Calculated properties

GaN, Mo on the Ga site, charge +2, spin 1/2, about Cs symmetry, nucleus: Ga with 4 N at 1.93 to 2.03 Å, 3.26 Å from the atom with the most spin, mean of 2 alike by HSE06 (remark: the isotropic part lacks core polarization) => principal value of A(⁶⁹Ga) closest to zero 48.5 MHz, ⁶⁹Ga principal hyperfine coupling constant (second largest in magnitude) 49.2 MHz, gallium-69 hyperfine parameter along the principal axis of strongest coupling 62.9 MHz
GaP, defect pair of Te on the P site and O on the P site, charge +1, spin 1/2, about C1 symmetry, nucleus: Ga with 4 P at 2.36 Å, 3.87 Å from the atom with the most spin, the higher in isotropic coupling's size of 2 such by HSE06 (remark: this charge is never the stable one; the isotropic part lacks core polarization) => principal value of A(⁶⁹Ga) closest to zero 104 MHz, ⁶⁹Ga principal hyperfine coupling constant (second largest in magnitude) 106 MHz, gallium-69 hyperfine parameter along the principal axis of strongest coupling 120 MHz
GaAs, defect pair of a H interstitial and B on the Ga site, charge 0, spin 1/2, about C3v symmetry, nucleus: Ga with 4 As at 2.44 to 2.46 Å, 5.95 Å from the atom with the most spin, mean of 3 alike by HSE06 (remark: the isotropic part lacks core polarization) => principal value of A(⁶⁹Ga) closest to zero 36.8 MHz, ⁶⁹Ga principal hyperfine coupling constant (second largest in magnitude) 37.3 MHz, gallium-69 hyperfine parameter along the principal axis of strongest coupling 48.0 MHz
monoclinic ZrO2 in P21/c, Ga on Zr's site, charge 0, spin 1/2, about C1 symmetry, nucleus: Ga with 6 O at 1.91 to 2.16 Å, part of the defect, 2.16 Å from the atom with the most spin by HSE06 (remark: a lower, rearranged state exists; the isotropic part lacks core polarization) => principal value of A(⁶⁹Ga) closest to zero -39.3 MHz, ⁶⁹Ga principal hyperfine coupling constant (second largest in magnitude) -39.8 MHz, gallium-69 hyperfine parameter along the principal axis of strongest coupling -41.7 MHz